DFT results

| compound | space group | system | method | remark | result |
|---|---|---|---|---|---|
| c-Si | - | Bi-vacancy pair (Bi_Si–V_Si), charge 0, spin 1/2, about Cs symmetry, nucleus: Bi with 3 Si at 2.71 Å, part of the defect, 3.35 Å from the atom with the most spin | DD-PBE0 on HSE06 geometries | the ground state is unsure; may be spin-contaminated; the isotropic part lacks core polarization | isotropic ²⁰⁹Bi hyperfine coupling a 1224 MHz; b for ²⁰⁹Bi (A∥ = a + 2b) 36.7 MHz |
| a shorted capacitor of polar (Pca21) ZrO2 (001) between Ir(110) electrodes | - | 8 cation planes thick, fcc Ir strained to fit the film, abrupt single-domain model, polarization counted from cubic fluorite, polarized from bottom to top, with one O moved from the film's outermost layer into the electrode at the bottom interface, one per 80 Å², neutral cell, planes counted from the interface that the polarization points away from | r²SCAN+rVV10 | not checked against measurements | average cation Bader charge in cation layer 7 2.68 e; average cation Bader charge in cation layer 8 2.45 e |
| (001)-oriented monoclinic HfO2 after surface hydroxylation (7.6 × 10¹⁴ OH/cm² in bridging sites) | - | surface O atom (bonded to 2 Hf, and to Hf of the adsorbate; 0.5 Å below the adsorbate-free surface's top heavy atom; one of 2 alike) beside the adsorbed product of the step O-H* + (O)2HfCl2* → (O)3HfCl* + HCl (earlier: HfCl4 binds at O-H and loses Cl as HCl, then the grafted group loses Cl as HCl to another O-H), coverage 0.95 per nm² | r²SCAN ΔSCF on r²SCAN+rVV10 geometries | its lab check passed, but had no case like this; the product may have lower forms | O 1s core-level binding energy (CLBE, from the surface's pre-adsorption vacuum level, aligned to one measured peak) 535.30 eV; EB(O 1s) − EB(substrate O 1s) 0.00 eV; initial-state part of BE(O 1s) − BE(substrate O 1s) -0.14 eV; relaxation contribution to the O 1s chemical shift with respect to the substrate peak 0.14 eV |
| ordered Hf0.5Zr0.5O2 | Pc | La-Ta pair (La_Zr–Ta_Hf), polar orthorhombic phase, Hf and Zr in alternate (001) planes, charge +1, spin 1/2, about C1 symmetry, nucleus: La with 8 O at 2.29 to 2.88 Å, part of the defect, 2.32 Å from the atom with the most spin | r²SCAN on HSE06 geometries | a lower, rearranged state exists; the isotropic part lacks core polarization | isotropic hyperfine constant a_iso of ¹³⁹La 133 MHz; b(¹³⁹La) (A∥ = a_iso + 2b) 49.3 MHz |